Simulation summary

We ran SevenNet-l3i5 (machine-learned potential) on a substitutional sulfur impurity at the selenium site (S_{Se}) in As1 Na3 Se3 in P2_13 (1 in 12) and found that its substitutional energy is -0.11 eV.

When a substitutional nitrogen impurity at the sulfur site (N_{S}) in NaCl-type strontium sulfide (1 in 27) is calculated with DFT-PBEsol, the substitutional energy is 4.97 eV.

We ran DFT-PBEsol on a substitutional mercury impurity at the aluminum site (Hg_{Al}) in Al1 In1 Mg1 O4 in R3m (1 in 4) and found that its substitutional energy is 8.06 eV.

We ran DFT-r2SCAN on a substitutional boron impurity at the germanium site (B_{Ge}) in Ba1 Ge1 Hg1 Se4 in Ama2 (1 in 4) (remark: doubtful: it includes the strain energy of another functional's geometry) and found that its substitutional energy is 1.56 eV.

We ran PBE+D2 on a substitutional iodine impurity at the sulfur site (I_{S}) (next to 6 Mg) in Cd4 Mg2 S3 Se3 in P-3m1 (1 in 9) (remark: doubtful: it includes the strain energy of another functional's geometry) and found that its substitutional energy is 0.55 eV.

We ran optB88-vdW on a substitutional antimony impurity at the tungsten site (Sb_{W}) in S1 Se3 Ta1 W1 in P3m1 (1 in 4) (remark: doubtful: it includes the strain energy of another functional's geometry) and found that its substitutional energy is 3.48 eV.

When a substitutional zinc impurity at the gallium site (Zn_{Ga}) (site 2 of 2) in Al1 As2 Ga1 in Cm (1 in 9) is calculated with revPBE (remark: doubtful: it includes the strain energy of another functional's geometry), the substitutional energy is 0.83 eV.

When Sn substituting for P (next to 3 Al and 1 In) in InAl3P2As2 in Pm (under +2.4% of biaxial strain in the (001) plane ({0001} on the underlying hexagonal axes), 1 in 8) is calculated with DFT (LDA) (remark: doubtful: it includes the strain energy of another functional's geometry), the substitutional energy is 1.78 eV.

We ran DFT-PBEsol on a substitutional cadmium impurity at the aluminum site (Cd_{Al}) in Al1 As1 Ga1 Sb1 in P3m1 (1 in 9) (remark: doubtful) and found that its substitutional energy is 0.87 eV.

We ran DFT (LDA) on I substituting for Te (next to 6 Ge) in Ge2SbAuTe5 in P3m1 (1 in 20) (remark: doubtful: it includes the strain energy of another functional's geometry) and found that its substitutional energy is -0.24 eV.

When Ga substituting for Ge (site 3 of 9) in SnGe3 in P3m1 (1 in 27) is calculated with DFT-PBEsol, the substitutional energy is -0.10 eV.

When a substitutional gallium impurity at the silicon site (Ga_{Si}) (10-fold site) in Si4 Ta1 Ti1 in F222 (1 in 24) is calculated with r2SCAN+SOC (remark: doubtful: it includes the strain energy of another functional's geometry), the substitutional energy is 0.25 eV.

When a substitutional phosphorus impurity at the selenium site (P_{Se}) (site 2 of 2) in AlSe (aluminum monoselenide) in P-6m2 (1 in 16) is calculated with r2SCAN+D3(BJ), the substitutional energy is 1.76 eV.

We ran DFT (LDA) on a substitutional indium impurity at the titanium site (In_{Ti}) in S4 Sn1 Ti1 in P-3m1 (1 in 4) (remark: doubtful: it includes the strain energy of another functional's geometry) and found that its substitutional energy is 3.44 eV.

When Sn substituting for In (next to 2 As, 1 P and 1 Sb) in In6SbAs2P3 in P31m (1 in 18) is calculated with DFT-PBE (remark: doubtful), the substitutional energy is 0.56 eV.

When a substitutional cadmium impurity at the lead site (Cd_{Pb}) in Cu3Au-type Pt3Pb (1 in 8) is calculated with PET-OMAD-S (machine-learned potential), the substitutional energy is -0.54 eV.

We ran DFT-PBE on a substitutional cadmium impurity at the aluminum site (Cd_{Al}) (site 1 of 2) in Al1 Ga2 Sb3 in P3m1 (1 in 6) and found that its substitutional energy is 0.60 eV.

When a substitutional yttrium impurity at the scandium site (Y_{Sc}) in Al2 In1 O6 Sc1 in R3 (1 in 4) is calculated with DFT-PBE, the substitutional energy is 0.04 eV.

We ran DFT (LDA) on Cu substituting for Zn (site 1 of 3) in Hg2Zn3S2Te3 in Cm (1 in 9) (remark: doubtful: it includes the strain energy of another functional's geometry) and found that its substitutional energy is 0.93 eV.

When a substitutional niobium impurity at the molybdenum site (Nb_{Mo}) in Mo1 S4 W1 in P-6m2 (1 in 4) is calculated with rev-vdW-DF2, the substitutional energy is -0.52 eV.

We ran MACE-MPA-0 (machine-learned potential) on a substitutional phosphorus impurity at the germanium site (P_{Ge}) in C1 Ge3 Si4 in P-43m (1 in 12) and found that its substitutional energy is -0.77 eV.

We ran DFT (LDA) on a substitutional hydrogen impurity at the oxygen site (H_{O}) in OsO3 (osmium trioxide) in Pm-3m (1 in 24) (remark: doubtful: it includes the strain energy of another functional's geometry) and found that its substitutional energy is 2.84 eV.

We ran MACE-MPA-0 (machine-learned potential) on Mn substituting for V in A15 V3Si in Pm-3n (1 in 24) and found that its substitutional energy is -0.02 eV.

When a substitutional gallium impurity at the aluminum site (Ga_{Al}) (next to 8 Al, 1 Nb and 3 Ti) in Al6 Nb1 Ti1 in C2/m (1 in 18) is calculated with DFT-PBE (remark: doubtful: it includes the strain energy of another functional's geometry), the substitutional energy is 0.10 eV.